formula  symmetry  theory  lattice constant a [Å]  lattice constant c [Å]
V9W4As  P63/mmc  PBE  7.805  8.236